Formula  Symmetry  System  Theory  Remark  Equilibrium activation energy of diffusion by Rh vacancies, from its most stable site (Rh-rich) [eV]  Equilibrium activation energy of diffusion by Rh vacancies, from its most stable site (Al-rich) [eV]
AlRh  No. 221  yttrium impurity atoms dissolved, rich limits from the elemental reference phases or the onset of spontaneous vacancy formation, neglecting secondary compound phases  r²SCAN  this method missed its lab check; may not be converged with the cell's size; this route is in doubt  9.58  4.23